First-principles data

[RPBE on r²SCAN+rVV10 geometries] ferroelectric o-phase (Pca21) HfO2 (001) layer between two grounded Ti-terminated TiN (111) contacts, 8 cation planes thick, rock-salt TiN strained to fit the film, abrupt single-domain model, polarization counted from cubic fluorite, with 1/2 O removed for each outermost cation at its top interface (remark: not checked against measurements): up-polarity energy with respect to down polarity = 0.01 J m-2
[LDA on r²SCAN+rVV10 geometries] short-circuited Pt(111)/Hf0.5Zr0.5O2(111)/Pt(111) capacitor with the film in the ferroelectric Pca2_1 phase, 6 cation planes thick, ordered alloy, fcc Pt strained to fit the film, abrupt single-domain model, polarization counted from cubic fluorite, with 1/2 O removed and 1/2 N added for each outermost cation at its top interface (remark: not checked against measurements; an electrode reconstructed; an energy is sensitive to the k-mesh): up-polarity energy with respect to down polarity = 0.28 J m-2